First-principles data

the elementary step Ru(dmbd)(CO)3* → Ru(CH3C(CH)C(CH2)CH3)(CO)3* + H* on NH-precovered Ru(0001) (7.5 NH/nm²) (1.59 nm² cell, dmbd: 2,3-dimethylbutadiene) was studied in harmonic transition-state theory on optB88-vdW//rev-vdW-DF2 (remark: the same calculation in rev-vdW-DF2 missed its lab check on clean surfaces' barriers; the layer has a lower arrangement that the search missed; may be too fast, as any rise to the separated fragments isn't counted), where its log10(reaction probability per collision from the gas) at 300 °C, site blocking by the layer ignored equals 0.0.